Q: What does DFT-PBEsol give for CsO3Cl (Pnma)?
A: The CBM effective mass is 2.31 m₀.

Q: What does mBJ give for the magnesium zinc oxide MgZn$_2$O$_3$ (Imm2) (at a pressure of 5 GPa)?
A: The CBM effective mass is 0.39 m₀.

Task: estimate the SCAN result for PbGe$_2$SiO$_8$ (P2).
Answer: CBM effective mass 0.19 m₀

Q: What does DFT-PBEsol give for ordered Sn$_{0.125}$Si$_{0.875}$C (Cm) ((001) in-plane biaxial strain of +1%, no out-of-plane cell relaxation)?
A: The CBM effective mass is 0.30 m₀.

Q: What does revTPSS give for thallium tantalum selenide (I-43m) (using the Tl$_3$VSe$_4$ cell parameters)?
A: The CBM effective mass is 0.56 m₀.

Q: What does RPBE give for GeZn$_2$O$_3$ (Cm) (using the CdZn$_2$O$_3$ cell parameters)?
A: The CBM effective mass is 0.68 m₀.

Task: estimate the PBE+D3(BJ) result for ordered GaTe$_{0.5}$Se$_{0.25}$S$_{0.25}$ (P3m1).
Answer: CBM effective mass 0.14 m₀

Q: What does DFT-PBEsol give for InGa2N3 (I-4m2) (+1% uniaxial strain along [001])?
A: The CBM effective mass is 0.08 m₀.

Task: estimate the DFT-PBE result for niningerite (magnesium sulphide).
Answer: CBM effective mass 0.34 m₀

Q: What does DFT-PBEsol give for Ba3In2O6 (I4/mmm) (-1.6% biaxial strain in the (100) plane)?
A: The CBM effective mass is 0.31 m₀.

Q: What does DFT-r2SCAN give for the cesium silver molybdenum sulfide CsAgMoS$_4$ (F-43m)?
A: The CBM effective mass is 1.46 m₀.

Q: What does mBJ give for ordered K$_{0.5}$Li$_{0.5}$Ta$_{0.5}$Nb$_{0.5}$O$_3$ (R3)?
A: The CBM effective mass is 1.76 m₀.

Q: What does DFT-PBEsol give for the indium scandium oxide InScO$_3$ (P3m1) (ε$_{biax}$ = -1.2% in the (11-20) plane)?
A: The CBM effective mass is 0.36 m₀.

Q: What does MS2 give for LaYH$_6$O$_6$ (P-6) ((0001) in-plane biaxial strain of +2.4%, no out-of-plane cell relaxation)?
A: The CBM effective mass is 0.58 m₀.

Task: estimate the GLLB-SC result for WMoTe4 (P-6m2).
Answer: CBM effective mass 0.47 m₀

Task: estimate the PBE+D3(BJ) result for molybdenum sulfoselenide (P-6m2) ((0001) in-plane biaxial strain of +1.5%, no out-of-plane cell relaxation).
Answer: CBM effective mass 0.75 m₀